HfWFe$_{2}$ (P4/mmm) by PBEsol -> density of states within about 0.2 eV of the Fermi level 0.792 states/eV per atom, mean Fermi velocity 3.179 10⁵ m/s, spin polarisation near the Fermi level 62.72 %, largest spin moment on one atom 1.123 μB
Hf$_{2}$ZrSeS$_{5}$, neutral Se-on-S antisite defect (site 2 of 3) in a sheet, 36 atoms per supercell by PBE (remark: doubtful) -> electron affinity 5.3 eV
BaAlSi (P-6m2), Ga-for-Si substitution, 25% Ga-doped by rev-vdW-DF2 -> density of states within about 0.4 eV of the Fermi level 0.535 states/eV per atom
corundum-type V$_{2}$O$_{3}$ (R-3c), (0001) slab, film thickness 9.6 Å by PBE -> density of states within about 0.2 eV of the Fermi level 0.517 states/eV per atom, spin polarisation near the Fermi level 79.02 %, largest spin moment on one atom 1.778 μB
ordered Ga$_{0.2}$Al$_{0.8}$As (I-4), (1 0 0) slab, film thickness 18.0 Å by PBEsol -> computed band gap 0.6 eV
HfMoCN (P3), W substituting for Mo (6-fold site), 1 in 9 by PET-MAD-S 1.6 (machine-learned potential) -> substitution energy 0.1 eV
BiTeI (P3m1), nanosheet, 3-layer-thick film by r2SCAN+SOC (remark: doubtful) -> electron affinity 6.0 eV
SrCdGeTe$_{4}$ (P-42m) by PBE -> volume 35 Å³ per atom